Computed values

H-covered GaN(0001)-2×2 with N adatoms, neutral Zn atom on Ga's site, 1.05 nm² cell by rev-vdW-DF2//r2SCAN+rVV10 (remark: r2SCAN+rVV10 missed its lab check; the polar slab has an unscreened field) => segregation energy from the fifth atomic layer to the top atomic layer (a covered site) (negative if favourable) 0.30 eV, segregation energy from the fifth atomic layer to the third atomic layer (negative if favourable) -0.41 eV
H-covered GaN(0001), neutral Si atom on Ga's site, H on three top atoms in four, 1.05 nm² cell by HSE06-D3(BJ)//r2SCAN+rVV10 (remark: r2SCAN+rVV10 missed its lab check; the polar slab has an unscreened field; the reference has a trapped carrier, so it depends on that one's depth) => segregation energy from the fifth atomic layer to the top atomic layer (a covered site) (negative if favourable) -0.62 eV, segregation energy from the fifth atomic layer to the top atomic layer (a threefold site) (negative if favourable) -0.22 eV, segregation energy from the fifth atomic layer to the third atomic layer (negative if favourable) -0.56 eV
N-adatom 2×2 surface of GaN(0001), covered with H, neutral Mg atom on Ga's site, 1.05 nm² cell by RPBE//r2SCAN+rVV10 (remark: r2SCAN+rVV10 missed its lab check; includes a rearrangement of the surface; other bonds change too; the polar slab has an unscreened field) => segregation energy from the fifth atomic layer to the top atomic layer (a covered site) (negative if favourable) 0.15 eV
H-precovered GaN(0001), neutral In atom on Ga's site, H on three top atoms in four, 1.05 nm² cell by HSE06-D3(BJ)//r2SCAN+rVV10 (remark: r2SCAN+rVV10 missed its lab check) => segregation energy from the fifth atomic layer to the top atomic layer (a covered site) (negative if favourable) -0.41 eV, segregation energy from the fifth atomic layer to the top atomic layer (a threefold site) (negative if favourable) -0.15 eV, segregation energy from the fifth atomic layer to the third atomic layer (negative if favourable) 0.02 eV
N-adatom 2×2 surface of GaN(0001), covered with H, neutral Sc atom on Ga's site, 1.05 nm² cell by HSE06-D3(BJ)//r2SCAN+rVV10 (remark: r2SCAN+rVV10 missed its lab check) => segregation energy from the fifth atomic layer to the top atomic layer (a covered site) (negative if favourable) 0.78 eV, segregation energy from the fifth atomic layer to the top atomic layer (a site that bears an adatom) (negative if favourable) -0.69 eV, segregation energy from the fifth atomic layer to the third atomic layer (negative if favourable) -0.60 eV
N-adatom 2×2 surface of GaN(0001), covered with H, neutral Y atom on Ga's site, 1.05 nm² cell by HSE06-D3(BJ)//r2SCAN+rVV10 (remark: r2SCAN+rVV10 missed its lab check) => segregation energy from the fifth atomic layer to the top atomic layer (a covered site) (negative if favourable) 0.48 eV, segregation energy from the fifth atomic layer to the top atomic layer (a site that bears an adatom) (negative if favourable) -1.55 eV, segregation energy from the fifth atomic layer to the third atomic layer (negative if favourable) -1.31 eV
H-covered GaN(0001)-2×2 with N adatoms, neutral Sn atom on Ga's site, 1.05 nm² cell by rev-vdW-DF2//r2SCAN+rVV10 (remark: r2SCAN+rVV10 missed its lab check; the polar slab has an unscreened field) => segregation energy from the fifth atomic layer to the top atomic layer (a covered site) (negative if favourable) -0.45 eV, segregation energy from the fifth atomic layer to the top atomic layer (a site that bears an adatom) (negative if favourable) -1.36 eV
H-precovered GaN(0001), neutral B atom on Ga's site, H on three top atoms in four, 1.05 nm² cell by r2SCAN+rVV10 (remark: this method missed its lab check) => segregation energy from the fifth atomic layer to the top atomic layer (a covered site) (negative if favourable) -0.43 eV, segregation energy from the fifth atomic layer to the top atomic layer (a threefold site) (negative if favourable) -1.04 eV, segregation energy from the fifth atomic layer to the third atomic layer (negative if favourable) -0.20 eV